Simulation summary

Mg$_{3}$NiO$_{4}$ (Pm$\bar{3}$m) (temperature: 300) was studied in Boltzmann equation in PET-OMat, on a structure that the potential relaxed and DFT didn't, where its average phonon linewidth-to-frequency ratio at 300 K from the Boltzmann transport equation with a machine-learned interatomic potential equals 1.21 %, its κ$_{C}$/(κ$_{P}$ + κ$_{C}$) at 300 K (phonon BTE, ML potential) equals 2.28 %, its fractional four-phonon scattering rate Γ$_{4}$/Γ$_{tot}$ of heat-carrying phonons at 300 K from the Boltzmann transport equation (BTE) using an ML interatomic potential equals 8.0 % and its phonon mean free path at 50% cumulative lattice thermal conductivity at 300 K (BTE, machine-learning potential) equals 88.0 nm.

Within DFT-r2SCAN, RaTiO$_{3}$ (P4mm) is found to have an electronic contribution to the dielectric constant from r2SCAN of 5.18.